Computed values

Task: estimate the r2SCAN result for Sn_Al in Ba₂Mg₃Al (R-3m) (1 in 4).
Answer: near-Fermi-level density of states (DOS, window half-width ≈ 0.4 eV) 0.739 states/eV per atom

Task: estimate the MS1 result for Ce₃SnS₈ (Pm-3m).
Answer: near-Fermi-level density of states (DOS, window half-width ≈ 0.4 eV) 0.612 states/eV per atom